compound, symmetry, case, functional, computed energy band gap [eV]
NiAsS4, C2/m, -, rVV10, 0.00
BaMgC2O6, R-3, on the lattice of SrMgC2O6, GGA-PBEsol, 4.28
BaMgB2O5, C2, -, HSE12s, 6.45
La2ZnSn, Pmm2, -, r²SCAN+rVV10, 0.00